Simulation summary

Pd₂TbGe₂ (I4/mmm, #139) was studied in r2SCAN meta-GGA, where its volume per atom equals 18.3 Å³ per atom.
HgPbCdMgSe₄ (I-4, #82) was studied in PET-OMat-S (machine-learned potential), where its bulk modulus B equals 39 GPa.